First-principles data

When the In₂HfCl₂Br₄ (001) surface (space group C2/m, #12) (11.9 Å film) is calculated with r2SCAN meta-GGA, the electron affinity is 3.60 eV.
We ran optB88-vdW on a (0001) thin film of Sc₄Pd₂Ag (about 15 Å thick (on the ordered crystal's own axes), with Lu for the outermost Sc) and found that its density of states within about 0.2 eV of the Fermi level is 0.913 states/eV per atom.
When Hf2Nb2Se3STe4 (space group P1) is calculated with vdW-DF3-opt1 (remark: doubtful: the average over energy may be far from the value at the Fermi level itself, and can even change the other way), the density of states within about 0.4 eV of the Fermi level is 0.507 states/eV per atom.
We ran HISS on Pd₄Au₃Sn₂ (space group C2/m, #12) and found that its calculated band gap is 0.00 eV.
When a substitutional Bi impurity at the Te site (site 2 of 3) in ordered ZnS₀.₅Te₀.₅ (space group Cm, #8) (1 in 9) is calculated with DFT (PBEsol), the substitution energy is 1.70 eV.
When the SrPdP (112̄0) surface (space group P6̄m2, #187) (10.2 Å film) is calculated with DFT-LDA (remark: doubtful: it includes the strain energy of another functional's geometry), the surface energy is 1.25 J/m2.
We ran MVS on Sn substituting for As in Fr3Cu3As2 (space group R-3m) (1 in 8) and found that its net spin moment of the cell is 0.997 μB and its largest spin moment on one atom is 0.155 μB.
When Hf3CuGa3 (space group C2/m) is calculated with SCAN+rVV10, the density of states within about 0.4 eV of the Fermi level is 0.548 states/eV per atom.